First-principles data

According to r2SCAN, orthorhombic Sr3In3Sn2 (Cmcm, No. 63) has an absorption of a small sphere in water (400 to 700 nm) of 13 μm²/μm³ and an absorption of a small sphere in water (700 to 1350 nm) of 4.9 μm²/μm³.
At the r2SCAN level, V2WFe (P4/mmm) shows an absorption of a small sphere in water (400 to 700 nm) of 10 μm²/μm³ and an absorption of a small sphere in water (700 to 1350 nm) of 3.8 μm²/μm³.
According to r2SCAN+rVV10, hexagonal Sr2Au2BiSb (P-6m2, No. 187) has an absorption of a small sphere in water (400 to 700 nm) of 13 μm²/μm³ and an absorption of a small sphere in water (700 to 1350 nm) of 2.3 μm²/μm³.
According to r2SCAN, ScRh3Al2 (P4/mmm) has an absorption of a small sphere in water (400 to 700 nm) of 17 μm²/μm³ and an absorption of a small sphere in water (700 to 1350 nm) of 6.0 μm²/μm³.
According to r2SCAN, Mg3NiAl3Ge2 (P-62m) has an absorption of a small sphere in water (400 to 700 nm) of 9.7 μm²/μm³ and an absorption of a small sphere in water (700 to 1350 nm) of 3.0 μm²/μm³.
According to r2SCAN, hexagonal SrCu2Ge (P63/mmc, No. 194) has an absorption of a small sphere in water (400 to 700 nm) of 24 μm²/μm³ and an absorption of a small sphere in water (700 to 1350 nm) of 5.6 μm²/μm³.
According to r2SCAN, orthorhombic Cu4Ge (Imma, No. 74) has an absorption of a small sphere in water (400 to 700 nm) of 21 μm²/μm³ and an absorption of a small sphere in water (700 to 1350 nm) of 3.6 μm²/μm³.
At the r2SCAN level, tetragonal Pd9PtSn2 (P4/mmm, No. 123) shows an absorption of a small sphere in water (400 to 700 nm) of 16 μm²/μm³ and an absorption of a small sphere in water (700 to 1350 nm) of 3.8 μm²/μm³.
At the r2SCAN level, tetragonal ordered FeGe0.5Si0.5 (P4/mmm, No. 123) shows an absorption of a small sphere in water (400 to 700 nm) of 12 μm²/μm³ and an absorption of a small sphere in water (700 to 1350 nm) of 5.2 μm²/μm³.
At the r2SCAN level, PdCu6Au (P4/mmm) shows an absorption of a small sphere in water (400 to 700 nm) of 23 μm²/μm³ and an absorption of a small sphere in water (700 to 1350 nm) of 3.2 μm²/μm³.
According to r2SCAN, monoclinic Y2NbC2 (C2/c, No. 15) has an absorption of a small sphere in water (400 to 700 nm) of 16 μm²/μm³ and an absorption of a small sphere in water (700 to 1350 nm) of 9.0 μm²/μm³.
At the r2SCAN level, monoclinic Pd3Cu2Au4 (C2/m, No. 12) shows an absorption of a small sphere in water (400 to 700 nm) of 21 μm²/μm³ and an absorption of a small sphere in water (700 to 1350 nm) of 4.9 μm²/μm³.